Calculated properties

[rev-vdW-DF2] VMnNiSi [F-43m], at 16 GPa: magnetic moment = 0.28 μB/atom
[DFT-r2SCAN] ScGaAl2Sb4 [P4/mmm]: heat of formation = -0.18 eV per atom
[MACE-MPA-0 (machine-learned potential)] intermetallic TiCo2Ni [P4/mmm, tetragonal], -0.8% biaxial strain in the (100) plane: mean atomic volume = 11.7 Å³/atom
[DFT-PBEsol] SnPbGe2P2As2 [Cm, monoclinic]: heat of formation = 0.04 eV per atom
[DFT-PBE] Ga4PAsSb2 [Cm] (remark: doubtful: it includes the strain energy of another functional's geometry): heat of formation = -0.23 eV per atom
[DFT-PBEsol] ordered Mg0.6Zn0.4S [Immm, orthorhombic]: calculated E_gap = 1.25 eV
[MACE-MPA-0 (machine-learned potential)] Mo2NbN3 (molybdenum niobium nitride) [P-6, hexagonal], -0.75% uniaxial strain along [0001]: mean atomic volume = 11.1 Å³/atom
[DFT (LDA)] TaNbS2Se2, sheet: unit-cell parameter a = 3.351 angstrom, b-axis length = 5.805 angstrom, mean distance to the closest neighbouring atom = 2.486 angstrom, distance between the outermost atomic planes = 3.403 angstrom, shortest Se nearest-neighbour distance = 2.571 angstrom, longest Se bond length in the first coordination shell = 2.579 angstrom